DFT results

Calculations on an O atom (neighbours Ga at 2.01 Å (which has 5 O), In at 2.11 Å (5 O), In at 2.17 Å (6 O); 2.05 Å from the defect) at an O vacancy (charge +2; the missing O was bonded to 3 In and 1 Ga; nearest metals In at 2.0 Å, In at 2.2 Å, Ga at 2.8 Å, In at 2.8 Å and In at 3.5 Å) in melt-quenched amorphous InGaZnO4 (quench rate 270 K/ps) (1 eV broadening, energy scale calibrated to ZnO's measured peak) with r2SCAN with half a core hole (remark: such values missed their lab check; a learned potential made the glass; the structure isn't a minimum in HSE06; includes a lasting rearrangement of the glass) yield a leading-edge position of the O K-edge XAS at σ_abs = 0.25 Mb of 530.88 eV, a centroid energy of the O K-edge absorption spectrum between 528 and 548 eV of 538.37 eV, an O K-edge XAS peak position (1st of 3 peaks) of 532.9 eV, an O K-edge XAS peak position (peak 2 of 3) of 541.2 eV and an energy of the 3rd of 3 peaks in the O K-edge XAS spectrum of 544.2 eV.